{"formula": "Cd4HgSeTe4", "sg": "P1, triclinic", "xc": "PET-MAD-S 1.6 (machine-learned potential)", "volume per atom [Å³/atom]": 34.0}
{"formula": "Zr5Ti4Ir4", "sg": "I4/m, tetragonal", "xc": "r²SCAN", "volume per atom [Å³/atom]": 18.8}
{"formula": "Au3O2", "sg": "R-3m", "xc": "MACE-MPA-0 (machine-learned potential)", "volume per atom [Å³/atom]": 17.4}
{"formula": "SrLa4Se5", "sg": "I4/mmm, tetragonal", "xc": "PET-OMAD-S (machine-learned potential)", "volume per atom [Å³/atom]": 27.6}
{"formula": "Hf2IrSi2", "sg": "Immm", "xc": "PBEsol", "volume per atom [Å³/atom]": 16.0}
{"formula": "Zr2TiN3", "sg": "P-62c, hexagonal", "xc": "MACE-MPA-0 (machine-learned potential)", "volume per atom [Å³/atom]": 12.3}
{"formula": "Ta3NbMo4", "sg": "Im-3m", "xc": "HSE06", "volume per atom [Å³/atom]": 16.5}
{"formula": "CsPrS2", "sg": "R-3m, rhombohedral", "xc": "r²SCAN", "remark": "doubtful: the cell isn't fully relaxed", "volume per atom [Å³/atom]": 31.7}
{"formula": "Ag3BrI2", "sg": "Imm2", "xc": "PET-MAD-S 1.6 (machine-learned potential)", "volume per atom [Å³/atom]": 33.8}
{"formula": "RbHg", "sg": "P-1, triclinic", "xc": "PET-MAD-S 1.6 (machine-learned potential)", "volume per atom [Å³/atom]": 41.7}
{"formula": "BaPdAgZn", "sg": "R3m, rhombohedral", "xc": "r2SCAN+D3(BJ)-ATM", "volume per atom [Å³/atom]": 24.4}
{"formula": "TaRh4", "sg": "I4/mmm, tetragonal", "xc": "r2SCAN+rVV10", "volume per atom [Å³/atom]": 14.4}
{"formula": "Ir2Pd2CoNi3Si4", "sg": "Fmm2, orthorhombic", "xc": "r²SCAN", "volume per atom [Å³/atom]": 12.3}
{"formula": "Pd4Au3Sn2", "sg": "C2/m, monoclinic", "xc": "PET-OMat-S (machine-learned potential)", "volume per atom [Å³/atom]": 17.5}
{"formula": "Ta6Nb6PdPt3", "sg": "R3", "xc": "PBEsol", "volume per atom [Å³/atom]": 16.9}
{"formula": "Pb3SeTe2", "sg": "Immm, orthorhombic", "xc": "LAK", "volume per atom [Å³/atom]": 35.4}
{"formula": "Al3GaP2Sb2", "sg": "Pm", "xc": "r²SCAN", "volume per atom [Å³/atom]": 24.6}
{"formula": "Cu2ZrTeS2", "sg": "C2/m, monoclinic", "xc": "r²SCAN", "volume per atom [Å³/atom]": 21.1}
{"formula": "CaSnS2", "sg": "P4/mmm", "xc": "PBEsol", "volume per atom [Å³/atom]": 23.2}
{"formula": "Mg2CdY3Au2Ag", "sg": "Amm2, orthorhombic", "xc": "PBEsol", "volume per atom [Å³/atom]": 22.1}
{"formula": "Pt3Ge2Si2", "sg": "C2/m", "xc": "r²SCAN", "volume per atom [Å³/atom]": 16.6}
{"formula": "Y2Pd6B", "sg": "R-3m, rhombohedral", "xc": "LDA", "volume per atom [Å³/atom]": 15.3}
{"formula": "Ag3Al5", "sg": "P4/mmm", "xc": "EAM (force field)", "volume per atom [Å³/atom]": 16.7}
{"formula": "MgPt4Ni2Pd2", "sg": "Imm2, orthorhombic", "xc": "MACE-MPA-0 (machine-learned potential)", "volume per atom [Å³/atom]": 14.6}